Computed values

Ag3Ge5P6 [#217], carriers: holes by HSE06 with spin-orbit coupling where it matters, averaged at 300 K, over all directions -> average hole effective mass (HSE06) 0.66 m0
MgAl2GeSe2 [#119] by HSE06 with spin-orbit coupling where it matters, averaged at 300 K, over all directions -> average hole effective mass (HSE06) 0.48 m0